Calculated properties

compound & space group & functional & ΔH$_f$ [eV/atom] \\
\hline
FrRb$_2$PtO$_2$ & Pnnm & r2SCAN+rVV10 & -1.06 \\